DFT results

PET-MAD-S 1.6 (machine-learned potential) gives ScIn5N6 (P3m1, No. 156) an elastic stiffness coefficient c44 of 49.17 GPa, a polycrystalline Poisson's ratio ν (Hill average) of 0.330, a longitudinal wave speed c_L in a polycrystal of 5.744 km/s, an aggregate shear-wave velocity V_S of 2.896 km/s and a θ_D from elastic constants of 388.7 K.
PET-MAD-S 1.6 (machine-learned potential) gives VAg3Cu2 (P4/mmm, No. 123) (remark: not the ground state) an elastic stiffness coefficient c44 of 65.11 GPa, a polycrystalline Poisson's ratio ν (Hill average) of 0.342, a longitudinal wave speed c_L in a polycrystal of 4.393 km/s, an aggregate shear-wave velocity V_S of 2.155 km/s and a θ_D from elastic constants of 293.8 K.
BEEF-vdW predicts that MgRhCuSn (F-43m, No. 216) has an elastic stiffness coefficient c44 of 64.45 GPa and a polycrystalline Poisson's ratio ν (Hill average) of 0.367.
PET-MAD-S 1.6+D3(BJ) (machine-learned potential) predicts that ZnHg7SSe7 (P3m1, No. 156) has an elastic stiffness coefficient c44 of 12.55 GPa, a polycrystalline Poisson's ratio ν (Hill average) of 0.371, a longitudinal wave speed c_L in a polycrystal of 3.028 km/s, an aggregate shear-wave velocity V_S of 1.370 km/s and a θ_D from elastic constants of 151.6 K.
PET-MAD-S 1.6 (machine-learned potential) predicts that Mg3Cd2HgS6 (P3m1, No. 156) has an elastic stiffness coefficient c44 of 15.42 GPa, a polycrystalline Poisson's ratio ν (Hill average) of 0.365, a longitudinal wave speed c_L in a polycrystal of 4.530 km/s, an aggregate shear-wave velocity V_S of 2.088 km/s and a θ_D from elastic constants of 242.2 K.
PET-OMat-S (machine-learned potential) gives Sr2PtZn (R3m) an elastic stiffness coefficient c44 of 11.73 GPa, a polycrystalline Poisson's ratio ν (Hill average) of 0.304, a longitudinal wave speed c_L in a polycrystal of 3.231 km/s, an aggregate shear-wave velocity V_S of 1.714 km/s and a θ_D from elastic constants of 175.4 K.
MACE-MPA-0 (machine-learned potential) gives Rb2TeO4 (I4/mmm) an elastic stiffness coefficient c44 of 18.41 GPa, a polycrystalline Poisson's ratio ν (Hill average) of 0.246, a longitudinal wave speed c_L in a polycrystal of 4.444 km/s, an aggregate shear-wave velocity V_S of 2.580 km/s and a θ_D from elastic constants of 330.6 K.
PET-MAD-S 1.6 (machine-learned potential) gives Mg2Cd4S3Se3 (P3m1, No. 156) an elastic stiffness coefficient c44 of 15.12 GPa, a polycrystalline Poisson's ratio ν (Hill average) of 0.356, a longitudinal wave speed c_L in a polycrystal of 4.177 km/s, an aggregate shear-wave velocity V_S of 1.974 km/s and a θ_D from elastic constants of 222.8 K.
GGA-PBEsol predicts that Sn3P4 (P-43m, No. 215) has an elastic stiffness coefficient c44 of 38.35 GPa, a polycrystalline Poisson's ratio ν (Hill average) of 0.223, a longitudinal wave speed c_L in a polycrystal of 4.185 km/s, an aggregate shear-wave velocity V_S of 2.499 km/s and a θ_D from elastic constants of 284.9 K.
MACE-MPA-0 (machine-learned potential) predicts that SrMgInZn (R3m) has an elastic stiffness coefficient c44 of 17.04 GPa, a polycrystalline Poisson's ratio ν (Hill average) of 0.239, a longitudinal wave speed c_L in a polycrystal of 3.365 km/s, an aggregate shear-wave velocity V_S of 1.971 km/s and a θ_D from elastic constants of 212.8 K.
MACE-MPA-0+D3(BJ) (machine-learned potential) predicts that Ba3In4O9 (R3, No. 146) has an elastic stiffness coefficient c44 of 30.31 GPa, a polycrystalline Poisson's ratio ν (Hill average) of 0.314, a longitudinal wave speed c_L in a polycrystal of 5.033 km/s, an aggregate shear-wave velocity V_S of 2.621 km/s and a θ_D from elastic constants of 348.3 K.
SevenNet-0 (machine-learned potential) gives Mg2CaBN3 (P63/mmc, No. 194) an elastic stiffness coefficient c44 of 26.00 GPa, a polycrystalline Poisson's ratio ν (Hill average) of 0.344, a longitudinal wave speed c_L in a polycrystal of 7.165 km/s, an aggregate shear-wave velocity V_S of 3.494 km/s and a θ_D from elastic constants of 480.6 K.
PET-OMAD-S (machine-learned potential) predicts that HfIrCuSn (I-4m2, No. 119) (remark: doubtful: the cell is unstable against strain in DFT) has an elastic stiffness coefficient c44 of 68.56 GPa, a polycrystalline Poisson's ratio ν (Hill average) of 0.437, a longitudinal wave speed c_L in a polycrystal of 3.758 km/s, an aggregate shear-wave velocity V_S of 1.253 km/s and a θ_D from elastic constants of 166.9 K.
MACE-MPA-0 (machine-learned potential) gives TaV5Rh2 (P-4m2, No. 115) an elastic stiffness coefficient c44 of 83.85 GPa, a polycrystalline Poisson's ratio ν (Hill average) of 0.316, a longitudinal wave speed c_L in a polycrystal of 5.811 km/s, an aggregate shear-wave velocity V_S of 3.017 km/s and a θ_D from elastic constants of 415.1 K.
MACE-MPA-0 (machine-learned potential) predicts that BaAg4Sb2 (R-3m, No. 166) has an elastic stiffness coefficient c44 of 7.50 GPa, a polycrystalline Poisson's ratio ν (Hill average) of 0.402, a longitudinal wave speed c_L in a polycrystal of 2.765 km/s, an aggregate shear-wave velocity V_S of 1.118 km/s and a θ_D from elastic constants of 128.7 K.
MACE-MPA-0 (machine-learned potential) gives MgMn6Se5Te2 (R3m, No. 160) (remark: not the ground state) an elastic stiffness coefficient c44 of 12.06 GPa, a polycrystalline Poisson's ratio ν (Hill average) of 0.341, a longitudinal wave speed c_L in a polycrystal of 3.788 km/s, an aggregate shear-wave velocity V_S of 1.862 km/s and a θ_D from elastic constants of 203.6 K.